DFT results

ordered Sn0.25Ge0.5625Si0.1875 in P3m1 was studied in PET-OMAD-S (machine-learned potential), where its bulk modulus equals 58 GPa.